First-principles data

## Ge–O bond cleavage in Ge(OH)₃-OSiH₃ (a cluster model of SiGe oxide) by aqueous OH⁻, 1 M etchant, 3 more waters treated explicitly, associative channel
ωB97M-V/SMD//B3LYP-D4 results
remark: this method missed its lab check; the change with temperature is unreliable
Gibbs energy barrier at 80 °C (largest rise from the reactants or any minimum reached first): 33.0 kJ/mol
log10 of the Eyring rate per bond in s⁻¹ (80 °C, 1 mol/L of etchant): 8.0

## gas-phase reaction Ru(EtCp)(dmpd) → Ru(dmpd) + EtCp, dmpd: 2,4-dimethylpentadienyl
r2SCAN-D4//PBE0-D3(BJ) results
remark: not checked against measurements
bond dissociation enthalpy at 298 K: 503.0 kJ/mol

## reaction TiBr4* + SiCl3* → TiBr3* + SiBrCl3* on Si-terminated C49-TiSi2(021) (axes a < c < b)
rev-vdW-DF2 results
remark: this method missed its lab check; the path may rise further; only an estimate, as no saddle converged; further bonds break past the saddle; the top lies below the separated reactants or products
activation barrier from the separately adsorbed reactants: -0.03 eV

## neutral Ge atom interacting with a neutral Hf atom in vacuum, lowest state found, φ defined by V(r) = (Z_1Z_2e²/4πε_0r)φ(r)
scalar-relativistic r2SCAN results
remark: not checked against measurements; lacks spin-orbit coupling, which matters here
screening function (1 Å apart): 0.00525
screening function (1.1 Å apart): 0.00365
screening function (1.2 Å apart): 0.00253
screening function (1.3 Å apart): 0.00174
screening function (1.4 Å apart): 0.00119
screening function (1.5 Å apart): 0.000798

## ScAl₃ (Pm3̄m), free-standing 1.02 nm thick (100) film, thickness 5 atomic layers, two Al-terminated surfaces, plus an ordered top-side F adlayer, areal density 6 at./nm²
RPBE on rescaled r2SCAN geometries results
density of states at the Fermi level (per atom of the conductor): 0.548 states/(eV atom)

## RhAl (Pm-3m), off-center N on Rh's site
r2SCAN + defect scattering theory results
remark: not checked against measurements
residual resistivity in the dilute limit: 18.9 μΩ cm per at.%

## β-AlNi, vanadium at the Al position
r²SCAN results
remark: not checked against measurements
isotropic principal value of the elastic dipole (positive if it expands the crystal): 1.1 eV

## In-Ga-Zn oxide (amorphous, 3:1:1 metal atomic ratio), O atom (bonded to 2 In, 1 Ga and 1 Zn; 3.42 Å from the defect) at an O vacancy holding one H (charge +1; as H on metal; the missing O was bonded to 1 In and 3 Zn; nearest metals In at 2.0 Å, Zn at 2.1 Å, Zn at 2.2 Å, Zn at 2.7 Å and Zn at 3.2 Å)
r²SCAN results
remark: such values missed their lab check; a learned potential made the glass
quadrupole coupling C_Q of ¹⁷O: 2.68 MHz
field-gradient asymmetry η: 0.44

## gaseous RuH, name: ruthenium monohydride
r2SCAN-D4//ωB97X-D3(BJ) results
remark: not checked against measurements; a ground state's spin is unsure
adiabatic ionization energy: 8.33 eV

## a-TiO₂ (4.1 OH/nm²), reaction Ru(tmm)(CO)3 → Ru(tmm)(CO)2* + CO (Ru(tmm)(CO)3 = tricarbonyl(trimethylenemethane)ruthenium) at a full inhibitor layer of bis(dimethylamino)dimethylsilane (bound by SiMe2(NMe2)2 + H* → SiC4H12N* + C2H7N; 2.0 per nm²), simulation cell cross-section 1.46 nm²
r2SCAN+rVV10 results
remark: one patch of a glass that a learned potential made
Bader charge of the reacting O atom at the transition state: -1.10 e
Bader charge of the reacting Ru atom at the transition state: 0.86 e
Bader charge of the reacting C atom at the transition state: 1.04 e

## bare tungsten(110), reaction [C2H6N]* + AlMe3 → Me* + [C2H6N]AlMe2 (AlMe3 = trimethylaluminium) at a full inhibitor layer of bis(dimethylamino)dimethylsilane (bound by SiMe2(NMe2)2 → SiC4H12N* + C2H6N*; 1.3 per nm²), simulation cell cross-section 1.48 nm²
r2SCAN+rVV10 results
remark: not checked against measurements; from a constrained structure, not a true saddle
transition-state energy (relative to the separated reactants): -1.02 eV

## gaseous Pt(O2CH)⁻, singlet, rearranged, anion of: (formato)platinum
PBE0-D3(BJ)//ωB97X-D3(BJ) results
electronic energy of the triplet relative to the singlet: 0.43 eV